{"compound": "PuTcB2", "space_group": "Pnma", "method": "r2SCAN meta-GGA", "mean net atomic charge of Pu from Bader analysis [e]": 1.28, "mean net atomic charge of Tc from Bader analysis [e]": 0.02, "mean net atomic charge of B from Bader analysis [e]": -0.65}
{"compound": "strontium protactinium plutonium oxide SrPa2PuO8", "space_group": "#119", "method": "r2SCAN meta-GGA", "μ_Pu [μB]": 3.63}